First-principles data

Crystal  Space group  Case  Functional  Remark  Result
pair of neutral Pt atoms in vacuum  -  lowest-lying state found, measured from the free-atom dissociation limit  scalar-relativistic LDA  not checked against measurements; lacks spin-orbit coupling, which matters here  pair interaction energy at an interatomic distance of 2 Å -3.299 eV; pair interaction energy at an interatomic distance of 2.2 Å -4.697 eV
clean W(110) surface  -  (cyclopentadienyl)tris(dimethylamido)hafnium adsorbed on a full inhibitor layer of benzotriazole (bound by benzotriazole → C6H5N3*; 2.0 per nm²), surface cell area 1.48 nm², p = 10 Pa  transition-state theory on optB88-vdW//r2SCAN+rVV10  not checked against measurements; the adsorbed precursor has a lower state, perhaps behind a barrier; with estimated vibrations  log10 θ<sub>mol</sub>,eq (fractional, non-reactive) at 250 °C -3.2
gas-phase dissociative ionization e⁻ + Ru(allyl)(CO) → Ru(CO)⁺ + allyl + 2 e⁻  -  -  PBE0-D3(BJ)//ωB97X-D3(BJ)  not checked against measurements  thermochemical threshold at 0 K 10.40 eV
the 180° domain wall on (11-20) in wurtzite GaP  -  the armchair inversion boundary  HSE06 on r2SCAN+rVV10 geometries  not checked against measurements  E<sub>DW</sub> 279.7 mJ/m²; energy barrier for domain-wall motion by one step, per unit area 296.5 mJ/m²
substrate-free Hf<sub>0.5</sub>Zr<sub>0.5</sub>O<sub>2</sub> film 6 cation layers thick, cut parallel to the (100) plane of the antipolar Pbca crystal  -  indexing cell 10.0 × 5.2 × 5.1 Å, alternate-plane Hf/Zr order, substitution per face: 1 × (2 F for one O) per 27 Å²  HSE06 on r2SCAN+rVV10 geometries  not checked against measurements; the k-mesh can miss a band edge  two-surface average ionization energy (IE) 9.78 eV; electron affinity χ (two-surface average) 4.03 eV; calculated energy gap (counting any surface states) 5.75 eV
Ni<sub>2</sub>Zn<sub>3</sub>Ge  #227  structure optimized with r2SCAN  r2SCAN + SOC  -  v<sub>F</sub> (Fermi-surface average) 6.26 ×10⁵ m/s
the reaction CH3C(CH2)CH3* → CH3C(CH2)CH2* + H* on Si-terminated tetragonal WSi2(112)  -  -  RPBE//rev-vdW-DF2  -  barrier height from the adsorbed reactant to the transition state 0.49 eV; apparent activation barrier, referenced to the gas-phase reactant 0.20 eV
layered hexagonal (held flat) AlN with Mg on 16.7% of the cation sites and Ta on 8.33% of the cation sites  -  stress-free, one quasi-random Al36Mg8Ta4N48 cell  HSE06 on r2SCAN+rVV10 geometries  this method missed its lab check  calculated energy gap (counting any defect levels) 2.01 eV
rock-salt magnesium monoxide  -  V<sub>Mg</sub>, lowest-energy configuration for each charge state  HSE06  the supercell may bias an open shell's anisotropy; not checked against measurements  (dE_f/dε_∥)_min over orientations, (001) biaxial strain, tension positive, q = 0 -69 meV/%; maximum dE_f/dε over defect orientations for biaxial tensile strain in the (001) plane, charge state 0 -15 meV/%; rate of change of the formation energy with uniaxial-stress tensile strain along [110], q = 0, lowest value over orientations -33 meV/%; strain derivative of the defect formation energy for uniaxial stress along [110] (tensile strain positive), charge state 0, maximum over defect orientations -7 meV/%
gas-phase reaction MoO2Br2 + Si(OCH3)(OSiH3)3 → MoO2(OSi(OSiH3)3)Br + CH3Br  -  second reactant: a molecular model of a methoxy group; surface modeled: silica  ωB97X-D3(BJ)  -  interatomic distance R(Mo-O) of the newly created bond in the first product 1.86 angstrom; Mayer bond index for the Mo-O bond formed in the first product 0.90; q_Mo (Hirshfeld, product 1) 0.93 e; length of the newly formed C–Br bond in the second product 1.93 angstrom; Mayer bond index for the C-Br bond formed in the second product 1.00; q<sub>Hirshfeld</sub>(C) in product 2 -0.10 e
amorphous WO<sub>3</sub> with 4.1 × 10¹⁴ OH/cm² (model of W native oxide)  -  reaction [C2H3O2]* + Hf(NMe2)4 → NMe2* + [C2H3O2]Hf(NMe2)3 (Hf(NMe2)4 = tetrakis(dimethylamido)hafnium) at a full inhibitor layer of acetic acid (bound by AcOH + OH* → C2H3O2* + H2O; 3.4 per nm²), less one molecule per cell,, surface cell area 1.46 nm², p = 10 Pa  transition-state theory on HSE06-D3(BJ)//r2SCAN+rVV10  not checked against measurements; from a constrained structure, not a true saddle; its electronic state is in doubt; may be too low, as electrons probably enter the slab's coarsely sampled conduction band; one patch of a glass that a learned potential made; with estimated vibrations  lg(k/s⁻¹) for the reaction starting from the adsorbed state, 250 °C -7.0
amorphous MoO3 with 4.1 OH per nm² (a model of molybdenum's native oxide)  -  full inhibitor layer of aniline (bound by aniline + OH* → C6H6N* + H2O), 1.46 nm² cell, 2.7 molecules per nm²  HSE06-D3(BJ)//r2SCAN+rVV10  r2SCAN+rVV10 missed its lab check on layers' densities and losses; one patch of a glass that a learned potential made; this layer may not form  mean reaction energy per molecule -0.07 eV; reaction energy for returning the most weakly bound molecule to the layer -0.12 eV
amorphous HfO2 between Ti3AlC(001) electrodes  -  Al on Ti's site (in the electrode's outer plane; nearest its centre are Al at 0.0 Å, O at 1.9 Å and C at 2.1 Å) in a stack  PBEsol on r2SCAN geometries  atoms' shifts narrowly missed their lab check; one small model of the interface; the stack's own moments are left out  defect-induced initial-state O 1s core-level shift for one atom 3.8 Å from the defect center 0.02 eV
β-Si<sub>3</sub>N<sub>4</sub>(0001) with 6.0 OH/nm² and 6.0 NH/nm²  -  reaction MoO2Br2 → MoO2Br2(HO)* (in which the surface's Si-O bond parts, with what it took from the surface in brackets), simulation cell cross-section 1.50 nm²  HSE06-D3(BJ)//r2SCAN+rVV10  not checked against measurements; the slab has a lower form  ΔE, separated reactants → adsorbed products, annealed surface -0.64 eV
reduced-density amorphous InGaZnO<sub>4</sub> (ρ = 4.75 g cm⁻³)  -  O atom (bonded to 2 Ga and 1 Zn; 2.80 Å from the defect) at an O vacancy holding two H (charge +2; as one H on metal and a hydroxyl; the missing O was bonded to 2 In and 1 Zn; nearest metals In at 2.0 Å, Zn at 2.5 Å, Zn at 2.8 Å, Zn at 3.7 Å and Ga at 4.0 Å)  r2SCAN  not checked against measurements; a learned potential made the glass; includes a lasting rearrangement of the glass; without the cell's charged background, about 0.2 eV higher per unit of positive charge; with the core hole its sign may differ  initial-state O 1s binding energy relative to the average for oxygen in the defect-free film 0.00 eV; initial-state O 1s core-level binding energy shift relative to the same atom in the defect-free structure 0.17 eV
NiSi(010) (clean surface, Pnma indexing, b = shortest axis)  -  O atom (bonded to C, and to Si of the surface) of intact adsorbed EtCOOH, θ = 0.89 nm⁻²  PBEsol ΔSCF on r2SCAN+rVV10 geometries  not checked against measurements; the thin slab distorts; the surface is metastable, as it has a lower form; at best metastable, as a reacted form is lower; a bond of the surface opens  core-level O 1s binding-energy shift (relative to O bonded to C in gaseous EtCOOH, after adding the adsorbate-free surface's work function) -1.91 eV